Computed values

rev-vdW-DF2 predicts that CCHCHCHCCHCH2CO adsorbed on Rh(111) has a shortest interfacial C–Rh bond, adsorbate C to surface Rh of 1.92 Å, a shortest interfacial O–Rh bond, adsorbate O to surface Rh of 2.11 Å, a max. C-C bond length (adsorbate) of 1.52 Å and an intramolecular C–O bond length of the adsorbed species of 1.29 Å.